DFT results

Task: estimate the HSE06 result for an interstitial Li atom in c-boron phosphide (remark: a lower state may be missing; this method missed its lab check).
Answer: highest stable charge q 1 e and lowest charge state that is stable 0.00 e

Task: estimate the r2SCAN on r2SCAN+rVV10 geometries result for a C atom (in C16H36MgN4; bonded to 2 N and C; one of 2 alike) of reacted bis(N,N'-diisopropylacetamidinato)magnesium (turned into C16H36MgN4 (with H2 from the slab, on O)) on α-cristobalite SiO₂(101) slab with single (Q3) silanols at a coverage of 4.9 nm⁻² (adsorbate coverage of 0.61 per nm²) (remark: other products may be lower).
Answer: Bader atomic charge q(C) in the electronic ground state 1.22 e, final-state Bader charge of C, including the core-hole charge -0.17 e, number of electrons gained by the adsorbate on core-hole formation from Bader analysis, which overestimates the charge transfer 0.09 and spread of initial-state C 1s binding-energy shifts over like sites (maximum minus minimum) 0.25 eV

Task: estimate the DD-PBE0 result for interstitial O in amorphous InGaZnO4 of low density (4.75 g/cm³) (at a site where it rests at charge 0 as a peroxide ion, with O bonded to Ga at 1.90 Å, In at 2.28 Å, and O bonded to Zn at 2.15 Å, In at 2.25 Å, In at 2.26 Å) (remark: a learned potential made the glass; not checked against measurements, and a related check on crystals missed; a single hole may be bound too weakly; one site in one model; includes a lasting rearrangement of the glass).
Answer: effective U of the defect -0.85 eV

Q: What does LDA on r2SCAN+rVV10 geometries give for a free-standing (010) slab of polar orthorhombic (Pca21) ZrO₂ with 6 cation layers (polar axis along c, each face with 1 × (2 N substituted for 3 O) per 27 Å² surface cell) (remark: not checked against measurements)?
A: The surface formation energy (mean of both faces, relative to the crystal and free NH3 and H2O at 0 K) is 4.76 J m⁻², the energy with respect to the bulk monoclinic (P21/c) phase and isolated NH₃ and H₂O molecules at 0 K is 1368.1 meV per cation, the polymorph energy of the bulk from which the slab was cut, measured from the monoclinic (P21/c) bulk is 40.1 meV per cation, the reaction energy ΔE of the bare slab with NH₃, giving off H₂O, per 3 O removed and 2 N incorporated (ΔE < 0 favourable) is 4.740 eV and the absolute vacuum-level difference between the two surfaces is 0.00 eV.

Task: estimate the r²SCAN result for a substitutional vanadium impurity at the Si site in beta-silicon nitride (total spin moment of 0 μB in the +1 charge state and 1 μB in the 0 charge state) (remark: such values missed their lab check).
Answer: 0 K emission peak width (FWHM) for capture of a CBM electron by the +1 charge state 0.60 eV

Task: estimate the r²SCAN result for interstitially dissolved oxygen at the asymmetric 22° boundary between (10 9̄ 1̄ 7) and (5 1̄1 6 7) facing planes in hcp ruthenium (site at rank 40 of 136 in descending stability according to a machine-learned interatomic potential, solute atoms per area 0.84 nm⁻²) (remark: not checked against measurements).
Answer: binding energy relative to the solute's most stable bulk Ru site, negative when bound -1.73 eV

Q: What does rev-vdW-DF2 give for the (213) surface of Al3Ta (I4/mmm) (outer planes as cut: Al/Al/Al/Ta at depths of 0.0/0.4/0.7/1.1 Å, axes: 3.8 × 3.8 × 8.6 Å) (remark: not checked against measurements)?
A: The surface formation energy (at mid-range chemical potentials) is 1.92 J m⁻², the surface formation energy (Al-poor limit) is 2.02 J m⁻² and the surface formation energy (Al-rich limit) is 1.82 J m⁻².

Q: What does r2SCAN-D4//ωB97X-D3(BJ) give for the gas-phase ion-pair formation e⁻ + PH2Et → PH2⁻ + C2H5⁺ + e⁻ (remark: not checked against measurements)?
A: The thermodynamic threshold (T = 0 K) is 9.80 eV.

Task: estimate the scalar-relativistic MP2 result for the W + Bi system (two neutral atoms in free space) (lowest state found, impact parameter b = 0, vs. Ecm) (remark: not checked against measurements; lacks spin-orbit coupling, which matters here; less sure, as one determinant describes the pair poorly).
Answer: minimum internuclear distance at a collision energy of 30 eV 1.588 angstrom

Q: What does optB88-vdW//rev-vdW-DF2 give for the reaction tmm* → CH2C(CH)CH2* + H* on Ru/Si-terminated CsCl-type RuSi(110) (tmm: trimethylenemethane) (remark: the same calculation in rev-vdW-DF2 missed its lab check)?
A: The energy barrier for the surface reaction from the adsorbed initial state is 1.22 eV.

Task: estimate the r²SCAN result for wurtzite ZnO with Be on 4.17% of the cation sites (stress-free, one quasi-random Zn46Be2O48 cell, single domain) (remark: not checked against measurements).
Answer: elastic tensor component C11 214 GPa, elastic tensor component C12 128 GPa, elastic tensor component C13 113 GPa, elastic tensor component C33 228 GPa and elastic tensor component C44 40 GPa

Task: estimate the r2SCAN+rVV10 result for the reaction SiH2Br2(g) → SiH2Br* + Br* (dissociative adsorption) at the two atoms of one dimer (bare Si and bare Si) on otherwise Cl-terminated Si(001)-(2×1) (A_cell = 2.36 nm²) (remark: this method missed its lab check on barriers).
Answer: intrinsic activation energy (adsorbed state to transition state) 0.10 eV, barrier height measured from the separated reactants -0.68 eV and barrier ΔE‡ to the back reaction 1.74 eV

Task: estimate the r2SCAN + Boltzmann transport with a constant relaxation time result for TaZn₂ (#194) (r2SCAN lattice parameters and atomic positions) (remark: this method missed its lab check on Hall coefficients for a constant mean free path; the mean Hall coefficient's sign depends on the scattering that is assumed).
Answer: normal Hall coefficient at 295 K (low field along a, negative for n-type conduction) -8.09 ×10⁻¹⁰ m³/C, ordinary part of the weak-field Hall coefficient at 295 K for H//c (RH < 0 if electron-like) -10.7 ×10⁻¹⁰ m³/C and ordinary Hall coefficient R0 in the weak-field limit at 295 K, averaged over directions (negative for electron-like carriers) -8.97 ×10⁻¹⁰ m³/C

Task: estimate the harmonic transition-state theory on r2SCAN+rVV10//rev-vdW-DF2 result for O₃* → O₂* + O* on Rh(111) already carrying 6.0 × 10¹⁴ Cl adatoms/cm² (slab cell with a surface area of 1.01 nm²) (remark: the same calculation in rev-vdW-DF2 missed its lab check on clean surfaces' barriers; the saddle has no imaginary mode on a rigid slab; the saddle is mainly another motion than the bond's breaking; the slab's lower magnetic state isn't used).
Answer: common logarithm of the rate constant of the back reaction in s⁻¹ per site, at 300 °C and unit coverages -6.7 and log10 of the reactive sticking probability at 300 °C, assuming no blocking by the layer 0.0

Q: What does RPBE//r2SCAN+rVV10 give for the reaction Hf(NMe2)* + 3 F* → Hf vacancy + HfF3(NMe2)(g) at a top Hf atom (originally bonded to 6 F) on HfF₄(100) surface (1.52 nm² slab cell) (remark: not checked against measurements)?
A: The energy required for desorption of the etch product is 0.80 eV.

Task: estimate the scalar-relativistic r2SCAN result for the Ne + Co system (two neutral atoms in free space) (lowest state found, E_int/Vnn, with Vnn the nuclear repulsion energy) (remark: not checked against measurements; r2SCAN's free Co atom has a configuration that isn't the lowest in CCSD(T)).
Answer: screening function at an interatomic distance of 0.7 Å 0.0312, screening function at an interatomic distance of 0.8 Å 0.0224, screening function at an interatomic distance of 0.9 Å 0.0158, screening function at an interatomic distance of 1 Å 0.0109, screening function at an interatomic distance of 1.1 Å 0.00735 and screening function at an interatomic distance of 1.2 Å 0.00492

Task: estimate the transition-state theory on optB88-vdW//r2SCAN+rVV10 (no better than guessing on published processes) result for the initial uptake of (2,4-dimethylpentadienyl)(ethylcyclopentadienyl)ruthenium after the inhibitor acetylacetone (enol) (100 Pa; a layer with a one-molecule gap in each cell wherever it stays) on bare Ru(0001) versus amorphous SiO2 with 4.1 OH per nm² (precursor at 10 Pa) (remark: r2SCAN+rVV10 missed its lab check on sticking probabilities; first steps on ideal surfaces, not a film's selectivity; one patch of a glass that a learned potential made; the slab has a lower form; this approach missed its lab check on selectivity; uptake on Ru(0001) may be too high; uptake on SiO2 is rough).
Answer: log10 of the relative uptake rate on Ru(0001) versus SiO₂ at 250 °C 4.1 and log10 of the relative uptake rate on Ru(0001) versus SiO₂ at 350 °C 2.7

Q: What does RPBE//rev-vdW-DF2 give for hydrogen transfer from adsorbed CH₃CH to the N-terminated ε-TaN(101̄1) surface to form adsorbed CH₃C (remark: not checked against measurements)?
A: The ΔrE for separately adsorbed species is -0.72 eV.

Q: What does LAK + a Boltzmann-Landauer line model give for a MnP-structured polycrystalline NiSi metallization line with a 2 nm insulating liner (aspect ratio of 2, T = 295 K, totally diffuse walls, grain length matching line width) (remark: not checked against measurements; some of the line model's inputs missed their lab checks; the grain boundaries' resistance may not be converged; the grain boundaries' resistance may depend on the cell)?
A: The resistance per unit length for a 10 nm wide trench is 5650 Ω/μm, the resistance per unit length for a 15 nm wide trench is 1240 Ω/μm, the resistance per unit length for a 20 nm wide trench is 485 Ω/μm and the resistance per unit length for a 50 nm wide trench is 37.5 Ω/μm.

Q: What does ωB97M-V//ωB97X-D3(BJ) give for gaseous HfMe4 (name: tetramethylhafnium)?
A: The cation energy change on optimisation from the neutral molecule's geometry is -0.73 eV.

Task: estimate the B2GP-PLYP-D3(BJ)//ωB97X-D3(BJ) result for the gas-phase dissociation TiPhCl3 → TiCl3 + Ph (remark: not checked against measurements).
Answer: BDE(0 K) 2.93 eV

Q: What does HSE06-D3(BJ)//r2SCAN+rVV10 give for the reaction SiH2Cl2(g) → SiH2Cl* + Cl* (dissociative adsorption) at the two atoms of one dimer (bare Si and bare Si) on H-passivated Si(001)-2×1, except at the reaction site, with a single Sn atom in the closest non-bonded top-layer site of the same type (in-plane supercell area 2.36 nm²) (remark: not checked against measurements)?
A: The adsorption energy before reaction (negative if bound) is -0.55 eV and the ΔE_rxn from the separated reactants to the product is -2.60 eV.

Q: What does r2SCAN+rVV10 give for the ligand transfer F* + Sn(acac)2 → acac* + SnF(acac), which hands acac to a top Al atom (originally bonded to 5 F) on 5-coordinate surface site on α-AlF₃(011̄2) (1.92 nm² slab cell) (remark: the saddle covers only a later part of the step; the saddle may be that of another motion)?
A: The TS Bader partial charge on the reacting F atom is -0.85 e and the TS Bader partial charge on the reacting Sn atom is 1.51 e.

Q: What does r2SCAN + T-matrix and Boltzmann transport give for a substitutional K impurity at the Ga site in gallium arsenide (GaAs) (BTE-RTA, T = 300 K, off-centre K with q = -2, n_def = 1 × 10^20 cm^-3, phonon–electron scattering omitted) (remark: this method missed its lab check on dopants that give free carriers; the defect's scattering is probably a little low; rough, as an atom is too loosely held to be harmonic)?
A: The phonon frequency f_50 at 50% of the accumulated κph is 2.0 THz and the phonon MFP at 50% thermal conductivity accumulation is 53 nm.

Q: What does RPBE give for the bcc Nb grain boundary (symmetric tilt, Σ19, GB plane (116), rotation axis [11̄0]) (remark: the same calculation in r2SCAN missed its lab check)?
A: The GB energy is 1.096 J m⁻².

Task: estimate the rev-vdW-DF2//r2SCAN+rVV10 result for atomic O adsorbed on Ge(111), with one H on each top Ge atom (coverage 0.80 per nm², reacted: OH (with H from the surface, on Ge)) (remark: not checked against measurements; other products may be lower).
Answer: reactive adsorption energy from the gas (negative if exothermic) -5.57 eV

Task: estimate the RPBE on rescaled r2SCAN geometries result for N bound to the Os vacancy in OsAl (#221) (remark: not checked against measurements).
Answer: log₁₀(N_vac/N_host) for a trapped N fraction of 0.5 at T = 100 °C -10.0, log₁₀(N_vac/N_host) for a trapped N fraction of 0.5 at T = 400 °C -6.0 and log₁₀(N_vac/N_host) for a trapped N fraction of 0.5 at T = 800 °C -4.1

Q: What does detailed balance with unit sticking on optB88-vdW//rev-vdW-DF2 give for SiBr₂Cl₂ surface species on an MoSi₂(112) slab (tetragonal, Si-terminated) (remark: the same calculation in rev-vdW-DF2 missed its lab check on binding energies)?
A: The common logarithm of the desorption rate coefficient k_des in s⁻¹ at 200 °C is 11.2, the common logarithm of the desorption rate coefficient k_des in s⁻¹ at 300 °C is 12.1 and the common logarithm of the desorption rate coefficient k_des in s⁻¹ at 400 °C is 12.7.

Q: What does ωB97M-V//ωB97X-D3(BJ) give for the pre-reactive complex for gas-phase ligand exchange between TaF₅ and Al(CH₃)₂Cl to form TaClF₄ and Al(CH₃)₂F (in the singlet electronic state) (remark: not checked against measurements)?
A: The ΔH(298 K) relative to separated reactants is -97.4 kJ mol⁻¹.

Q: What does r2SCAN-D4/SMD//B3LYP-D4 with 12 explicit outer waters give for [Cu(C₂O₄)(H₂O)₄] = [Cu(C₂O₄)(OH)(H₂O)₂]⁻ + H₂O + H⁺ in water (ligand, in any protonation state: oxalate) (remark: the same calculation in ωB97M-V/SMD missed its lab check; the method's mean absolute error on like measurements is 2.6 log units)?
A: The pKa (25 °C) is 6.1.

Q: What does rev-vdW-DF2 give for atomic F adlayer on Si-terminated tetragonal WSi₂(112) (slab cell with a surface area of 1.24 nm²) (remark: the surface itself rearranges; may be far too high, as forms that rebuild the surface were set aside)?
A: The work function at a coverage of 19.3 per nm² is 6.34 eV, the average Bader charge per adsorbate at a coverage of 19.3 nm⁻² is -0.84 e, the work function at a coverage of 23.3 per nm² is 7.44 eV and the average Bader charge per adsorbate at a coverage of 23.3 nm⁻² is -0.84 e.

Task: estimate the r2SCAN + spin-orbit coupling result for Sc₂Pt₃Si₂ (#55) (r2SCAN-relaxed structure, c < a < b).
Answer: (ρ₀λ)_a, constant mean free path 125 ×10⁻¹⁶ Ω m², b-axis ρ₀λ figure of merit in the constant-mean-free-path approximation 50.5 ×10⁻¹⁶ Ω m², ρλ along the c axis at constant λ 35.2 ×10⁻¹⁶ Ω m² and ρ0λ from the directionally averaged conductivity in the constant-mean-free-path approximation 53.4 ×10⁻¹⁶ Ω m²